[optB86b-vdW on r²SCAN geometries] niobium carbide NbC (space group Fm-3m), Sb dissolved, rich limits set by the pure elements or spontaneous vacancies, ignoring other compounds (remark: the same calculation in r2SCAN missed its lab check; this route is in doubt): equilibrium activation energy of diffusion by Nb vacancies, from its most stable site (Nb-rich) = 8.32 eV, equilibrium activation energy of diffusion by C vacancies, from its most stable site (Nb-rich) = 5.22 eV, equilibrium activation energy of diffusion by Nb vacancies, from its most stable site (C-rich) = 8.20 eV, equilibrium activation energy of diffusion by C vacancies, from its most stable site (C-rich) = 5.60 eV